Computed values

When a Mg dopant on a Si site neighboring interstitial C in 4H-carborundum (4H polytype, charge -2, Cs symmetry, local vibrational mode: the highest of 3, mainly a stretch of C-C) is calculated with r2SCAN, the harmonic wavenumber is 1620 cm-1, the harmonic wavenumber (¹³C in place of ¹²C at the defect's C) is 1589 cm-1 and the harmonic wavenumber (¹³C in place of ¹²C at a C 1.33 Å from the defect's C) is 1589 cm-1.